First-principles data

crystal	case	theory	mean distance from Na to 4 N neighbours (for the defect's Na) [Å]
wurtzite GaN	point defect Na_Ga, charge 0, Cs but nearly C3v symmetry	HSE06 at r2SCAN's lattice	2.218